Simulation summary

Formula; Space group; Functional; Computed band gap [eV]
HfZrSiO₆; P3m1, No. 156; GGA-PBEsol; 2.39